Computed values

| Formula | Case | Method | Remark | Result |
|---|---|---|---|---|
| amorphous SiO₂ with 4.1 OH/nm² | reaction [C2H3O2]* + Hf(NMe2)4 → NMe2* + [C2H3O2]Hf(NMe2)3 (Hf(NMe2)4 = tetrakis(dimethylamido)hafnium) at a full inhibitor layer of acetic acid (bound by AcOH + OH* → C2H3O2* + H2O; 3.4 per nm²), less one molecule per cell,, 1.45 nm² cell | ωB97M-V//r²SCAN+rVV10 | not checked against measurements; an unconfirmed saddle; one patch of a glass that a learned potential made; the slab has a lower form | ΔE_TS (vs. separated reactants) -0.84 eV; energy barrier with respect to the adsorbed state 0.24 eV |
| bare Ru(0001) slab | reaction Hf(NEtMe)4 → Hf(NEtMe)3* + NEtMe* (Hf(NEtMe)4 = tetrakis(ethylmethylamido)hafnium) at a full inhibitor layer of pyridine (bound by pyridine → pyridine*; 2.5 per nm²), 1.57 nm² cell | r²SCAN+rVV10 | not checked against measurements; an unconfirmed saddle; the inhibitors move aside, over an unknown barrier | ΔE_TS (vs. separated reactants) 0.29 eV; energy barrier with respect to the adsorbed state 0.60 eV; ΔE_TS = E_TS(with inhibitor) − E_TS(without inhibitor), best site on each surface 3.38 eV |
| amorphous HfO₂ with 6.7 OH/nm² | reaction O-H* + Hf(OtBu)4 → O-Hf(OtBu)3* + tBuOH (Hf(OtBu)4 = tetrakis(tert-butoxo)hafnium) at a full inhibitor layer of ethanol (bound by EtOH + OH* → C2H5O* + H2O; 5.9 per nm²), 1.19 nm² cell | optB88-vdW//r²SCAN+rVV10 | not checked against measurements; a lower path may exist; from a constrained structure, not a true saddle; one patch of a glass that a learned potential made | ΔE_TS (vs. separated reactants) 4.39 eV; ΔE_TS = E_TS(with inhibitor) − E_TS(without inhibitor), best site on each surface 6.44 eV |
| a-Si₃N₄ with 4.3 NH₂/nm² and 4.3 NH/nm² | reaction N-H* + Ru(tmm)(CO)3 → N-Ru(CO)3(tmm·H)* (Ru(tmm)(CO)3 = tricarbonyl(trimethylenemethane)ruthenium) at a full inhibitor layer of benzoic acid (bound by PhCOOH + NH2* → C7H5O2* + NH3; 4.3 per nm²), less one molecule per cell,, 1.16 nm² cell | ωB97M-V//r²SCAN+rVV10 | not checked against measurements; from a constrained structure, not a true saddle; its edge-sharing tetrahedra may be unusually reactive; one patch of a glass that a learned potential made; the slab has a lower form; the true top may be higher | ΔE_TS (vs. separated reactants) 2.04 eV; energy barrier with respect to the adsorbed state 2.69 eV; ΔE_TS = E_TS(with inhibitor) − E_TS(without inhibitor), best site on each surface 1.49 eV |